Simulation summary

Compound & System & Functional & Remark & Result \\
\hline
interstitial oxygen at the coincidence boundary between Al$_{3}$Sc(111) and the Ta-terminated (0001) surface of WC-type TaN & solute coverage 1 atom per 0.87 nm², 1:4 coincidence cell, 0° rotation, TaN strained -1.6% and -1.6% & r2SCAN & not checked against measurements; an idealized interface, with no sites tried inside the TaN; the host has moments that may be an artifact; the conductor would break within itself first & E$_{seg}$,FS (interstitial site in bulk Al$_{3}$Sc, solute on the TaN fracture surface, negative if favourable) -2.57 eV \\
interstitial H at the coincidence interface of Al3Sc(111) with Ti(0001) & one solute atom per 0.87 nm², matched at 1:4 surface cells, rotated by 0°, Ti strained by -1.6% and -1.6% & r2SCAN & not checked against measurements; an idealized interface, with no sites tried inside the Ti; the conductor would break within itself first & free-surface segregation energy from an interstitial site in bulk Al3Sc (negative if bound) (solute on the Ti fracture surface) -1.92 eV \\